Calculated properties

Within WC, AuNiP [P4/nmm, tetragonal] (keeping the RhNiP lattice) is found to have a density of states within about 0.2 eV of the Fermi level of 0.548 states/eV per atom.

V3Ge [Cmcm] was studied in r2SCAN, where its density of states within about 0.2 eV of the Fermi level equals 0.678 states/eV per atom, its shear modulus (Hill average) equals 78.52 GPa, its Young's modulus (Hill average) equals 207.5 GPa, its Poisson's ratio (Hill average) equals 0.321, its longitudinal speed of sound in a polycrystal equals 6.518 km/s and its transverse speed of sound in a polycrystal equals 3.345 km/s.

Within BEEF-vdW, Fe5Pt3 [P4/mmm, tetragonal] is found to have a density of states within about 0.2 eV of the Fermi level of 0.963 states/eV per atom, a spin polarisation near the Fermi level of -58.85 % and a largest spin moment on one atom of 2.759 μB.

Within LDA, PtZrSe3Te [Pm, monoclinic] (uniaxial strain ε = -0.75% along [001]) is found to have a density of states within about 0.2 eV of the Fermi level of 0.197 states/eV per atom.

Ti6ZnGa [Pm-3, cubic] was studied in SOGGA, where its density of states within about 0.2 eV of the Fermi level equals 0.795 states/eV per atom.

Y2HfCu6 [P6/mmm, hexagonal] was studied in HSE06, where its density of states within about 0.2 eV of the Fermi level equals 0.586 states/eV per atom.

Within rVV10, TiSnTaS6 [P3m1, trigonal] (keeping the TiSnTaSe6 lattice) is found to have a density of states within about 0.2 eV of the Fermi level of 0.477 states/eV per atom.

Within r2SCAN, GdY2Ag3In3 [Amm2, orthorhombic] (+1% (001) biaxial strain) is found to have a density of states within about 0.2 eV of the Fermi level of 0.419 states/eV per atom, a spin polarisation near the Fermi level of -7.57 % and a largest spin moment on one atom of 6.872 μB.